DFT results

Calculations on an O atom (in C8H8O2Ru; bonded to C; one of 2 alike) of the adsorbed product of the step Ru(chd)(CO)3 → Ru(chd)(CO)2* + CO (chd = 1,3-cyclohexadiene) on hydroxyl-terminated α-Al<sub>2</sub>O<sub>3</sub>(0001) at a bridging OH coverage of 15.3 nm⁻² (adsorbate coverage of 0.73 per nm²) with PBEsol ΔSCF on r2SCAN+rVV10 geometries (remark: not checked against measurements; the product may have lower forms) yield a core-level O 1s binding-energy shift (relative to O bonded to C in gaseous Ru(chd)(CO)3) of -1.89 eV.

With LAK ΔSCF on r2SCAN geometries, we obtain for an O atom (of a hydroxyl; neighbours Zn at 2.03 Å (which has 4 O), Zn at 2.07 Å (4 O), In at 2.27 Å (6 O); H at 0.988 Å; 0.99 Å from the defect) at interstitial H (charge +1; as a hydroxyl; nearest metals Zn at 2.2 Å, Zn at 2.5 Å, Zn at 2.5 Å, In at 2.7 Å and Zn at 3.1 Å) in a-In–Ga–Zn–O with cation ratio In:Ga:Zn = 1:1:2 (remark: a learned potential made the glass; without the cell's charged background, about 0.2 eV higher per unit of positive charge) a ΔE<sub>B</sub>(O 1s) with respect to the pristine-film O average of 1.79 eV.